Nb2Mo3 in P4/mmm, (110) surface, 9.0 Å film by r²SCAN → WF 4.4 eV
Ni4Ca2PAs3 in C222 by LDA → density of states N(E) averaged over approximately EF ± 0.4 eV 0.556 states/eV per atom
ZrAuInTe3, thin (010)-oriented layer, roughly 8 angstroms thick, using the ordered phase's crystallographic axes, outermost indium atoms replaced by mercury by MS1 → WF 5.2 eV
AuNbHf in P4/nmm by GGA-PBEsol → density of states N(E) averaged over approximately EF ± 0.4 eV 0.758 states/eV per atom
PdRh4Mg5 in P4/mmm by GGA-PBEsol (remark: without LO-TO splitting) → highest Γ-point phonon frequency 335 cm^-1
GeSiO4 in Pmmm, chlorine on the oxygen site (next to 3 Ge), 1 of 32 replaced by r²SCAN → lattice constant a 2.742 angstrom, unit-cell parameter b 6.129 angstrom, cell parameter along the c axis 6.656 angstrom, average bond length at the dopant site (3 nearest neighbors) 2.266 angstrom, change in average atomic volume 8.994 %
Al2PdPtZr2 in Amm2 by GGA-PBEsol → volume per atom 17 Å³ per atom
Cu2CoBr4 in I-42m by r²SCAN → volume per atom 25 Å³ per atom